DFT results

tin monophosphide [No. 107] / DFT (LDA) / energy of formation: -0.06 eV/atom
rutile SnO2 [P42/mnm], +1.5% biaxial strain in the (001) plane / RPBE (remark: without LO-TO splitting) / top optical phonon: 677 cm-1; vs measured: unstrained SnO2 (rutile, P42/mnm): highest zone-centre phonon 776 cm⁻¹ (single crystal, B2g, Raman)
ordered Sc<sub>0.5</sub>In<sub>0.5</sub>N [No. 166], uniaxial [0001] strain of -4.5%, laterally clamped / DFT-PBEsol / calculated band gap: 1.95 eV
rock-salt europium monoxide, uniaxial strain ∥ [111]: +1% / DFT (LDA) (remark: doubtful) / density of states within about 0.2 eV of the Fermi level: 0.753 states/eV per atom / spin polarisation near the Fermi level: 82.19 %
SnPt<sub>2</sub>S<sub>2</sub>Te<sub>3</sub>Se, 2D sheet, ε<sub>xx</sub> = +2.4%, other strain components zero, x ∥ shortest lattice vector / PBE0@PBE / calculated band gap: 2.39 eV
ordered Sc<sub>0.4</sub>In<sub>0.2</sub>Al<sub>0.4</sub>N [No. 166] / DFT (LDA) / hole mass (harmonic mean over directions): 0.647 m_e
ordered WS<sub>0.5</sub>Se<sub>1.5</sub> [No. 187], P-6m2 ordering, 20% unlike pairs / PET-OMat-S+D3(BJ) (machine-learned potential) / energy of formation: -0.65 eV/atom
ferroelectric lithium tantalate / DFT-PBE (remark: without LO-TO splitting) / top optical phonon: 889 cm-1